Computed values

r2SCAN on HSE06 geometries gives Mg on Si's site next to interstitial H in beta-Si3N4 [P63/m] (charge 0, spin 1/2, about Cs symmetry, nucleus: H with 1 N at 1.03 Å and 1 Mg at 2.12 Å, part of the defect, 3.75 Å from the atom with the most spin) a ¹H isotropic hyperfine coupling constant of -0.03 MHz, a T(¹H) (A∥ = A$_{iso}$ + 2T) of 1.01 MHz and a site spin magnetisation (Voronoi-cell integration) of 0.000 electrons.

r2SCAN-D4//ωB97X-D3(BJ) gives the gas-phase dissociative ionization e⁻ + NiCl2(NCMe) → NiCl(NCMe) + Cl⁺ + 2 e⁻ (NCMe: acetonitrile) (remark: not checked against measurements; the double hybrid and the other functionals disagree) a thermochemical threshold at 0 K of 16.18 eV.

ωB97M-V/SMD//B3LYP-D4 gives the aqueous oxidation of the Ge-Ge bond of GeH2(GeH3)-GeH3 (a cluster model of germanium) by H2O2 with NH3 (concerted oxidation pathway, 3 extra explicit waters, 1 mol L⁻¹ pre-associated etchant) (remark: this method missed its lab check; probably too high, as this functional overestimates saddles with a long O-O bond) an electronic energy of the transition state relative to the separated reactants (2 Ge-O bonds form, Ge-Ge breaks and O-O breaks) of 88.6 kJ/mol.

rev-vdW-DF2 gives atomic Cl adsorbed on Si-terminated CoSi2(111) precovered with 16.1 Si per nm² (simulation cell of 1.12 nm² in the surface plane) a closest Cl(ads)–Si(surf) contact of 2.08 Å.

RPBE//rev-vdW-DF2 gives adsorbed Al(CH$_3$)$_2$ on the Al-terminated γ-TiAl(110) surface (remark: the same calculation in rev-vdW-DF2 missed its lab check; some starts fell apart, so it may be short-lived) a formation energy w.r.t. Al(s) + CH$_4$(g) + H$_2$(g) of 1.12 eV.

HSE06 ΔSCF on r2SCAN+rVV10 geometries predicts that a C atom (in a molecule with no bond to the surface; bonded to 2 H, N and C; one of 8 alike) of intact adsorbed Hf(NEt2)4 on α-cristobalite SiO2(101) with 4.9 single silanols per nm² (coverage 0.61 per nm²) (remark: its lab check passed, but had no case like this; at best metastable, as a reacted form is lower) has a C 1s core-electron binding energy (CEBE) from the adsorbate-free substrate's vacuum level on a scale anchored to one measured line of 291.05 eV.

HSE06 on r2SCAN+rVV10 geometries gives 4L-MoSe$_2$ (AbA CaC AbA BcB) (atomic planes listed from the bottom, A/B/C for anions and a/b/c for cations) (remark: not checked against measurements) a wavefunction weight on layer 1 from the bottom at the conduction band edge E$_c$ of 16 %, a wavefunction weight on layer 2 from the bottom at the conduction band edge E$_c$ of 45 %, a wavefunction weight on layer 3 from the bottom at the conduction band edge E$_c$ of 31 % and a wavefunction weight on layer 4 from the bottom at the conduction band edge E$_c$ of 8 %.

rev-vdW-DF2 gives cymene adsorbed on Ru(10-15) (cymene: p-cymene) a vibrational zero-point energy change accompanying adsorption of -0.06 eV, a q$_{ads}$ (Bader) of -0.24 e, a work function change upon adsorption at one adsorbate per 1.69 nm² of -0.84 eV and a harmonic ν$_{max}$ of the adsorbate of 3073 cm^-1.